First-principles data

Q: What does PET-OMat-S (machine-learned potential) give for ZrNbFe2AsP (Pmn21)?
A: The E<sub>form</sub> is -0.78 eV per atom.

Q: What does r2SCAN give for a neutral O vacancy in LiMnO2 (Fddd) (32-atom cell)?
A: The average outward displacement of the defect's nearest neighbors is 0.082 angstrom and the maximum host-atom displacement is 0.268 angstrom.

Q: What does HSEsol give for a (110) slab of tetragonal AlNiSc<sub>2</sub> (P4/mmm) (9.1 Å slab)?
A: The calculated E<sub>gap</sub> is 0.00 eV.

Q: What does RS-DDH give for tetragonal AgGaMg<sub>2</sub>S<sub>4</sub> (I-42m)?
A: The calculated E<sub>gap</sub> is 3.54 eV.